r2SCAN+rVV10 run on fluorinated monoclinic ZrO2(-111), with 18.0 F per nm², top Zr atom (originally bonded to already come out onto the surface, 6.4 Å from its site, and has 6 F) carrying 2 H (the surface has 2 F fewer), in a rebuilt form of the surface, 1.33 nm² cell (remark: includes a rearrangement of the surface; the surface has many rebuilt forms, and lower ones may exist; the surface is metastable, as it has a lower form) finished: Zr Bader charge = 2.69 e, summed ligand Bader charge = -1.12 e, Zr atom outward displacement = -2.78 Å, minimum bond length of the Zr atom to the surface = 2.03 Å, no. of Zr-surface bonds left = 5
r2SCAN+rVV10 run on β-ZrF4(100) slab, top Zr atom (originally bonded to 6 F) carrying 3 C2H5 (the surface has 3 F fewer), 1.54 nm² supercell finished: Zr Bader charge = 2.29 e, summed ligand Bader charge = -1.37 e, Zr atom outward displacement = 0.76 Å, minimum bond length of the Zr atom to the surface = 2.19 Å, no. of Zr-surface bonds left = 3